Calculated properties

Within DD-PBE0 on HSE06 geometries, C_{O}–W_{Hf} in m-hafnia (charge -2, spin 1, on the O site with 4 Hf at a mean 2.20 Å, about C1 symmetry, nucleus: Hf with 6 O at 2.08 to 2.27 Å and 1 C at 2.16 Å, 3.26 Å from the atom with the most spin) is found to have a net spin on the atom (in its Voronoi cell) of 0.024 electrons.
Within HSE06, phosphorus at the carbon position neighboring vanadium at the silicon position in 4H-silicon carbide (4H polytype, charge 0, spin 1, on the quasi-cubic site of C and the quasi-cubic site of Si, about C3v symmetry, nucleus: Si with 3 C at 1.86 to 1.88 Å and 1 P at 2.15 Å, 3.72 Å from the atom with the most spin, mean of 3 alike) is found to have a net spin on the atom (in its Voronoi cell) of 0.011 electrons, a net s spin on the atom (in its PAW sphere) of 0.002 electrons and a net p spin on the atom (in its PAW sphere) of 0.005 electrons.